Computed values

Rb3CdH5 in I4/mcm was studied in r2SCAN, where its lattice parameter along the a axis equals 7.959 Å, its lattice constant c equals 12.14 Å, its theoretical density equals 3.229 g/cm^3, its average nearest-neighbor distance ⟨d_NN⟩ equals 2.320 Å, its shortest bond length from Rb to its first coordination sphere equals 2.887 Å and its longest Rb–neighbour distance in the first coordination sphere equals 3.313 Å.